Computed values

We ran PET-OMat-S (machine-learned potential) on Ba4SiGeO8 [No. 31] (at a pressure of 16 GPa) (remark: without LO-TO splitting) and found that its ω_max(Γ) is 950 cm-1.
We ran DFT (PBEsol) on HfRuRh2B [No. 123] (remark: without LO-TO splitting) and found that its ω_max(Γ) is 628 cm-1.
We ran MACE-MPA-0 (machine-learned potential) on Ba2SrSnO [No. 123] (remark: without LO-TO splitting) and found that its ω_max(Γ) is 156 cm-1.
When MgBi2Te4 [No. 166] is calculated with HSE06+D3(BJ) (remark: without LO-TO splitting), the ω_max(Γ) is 226 cm-1.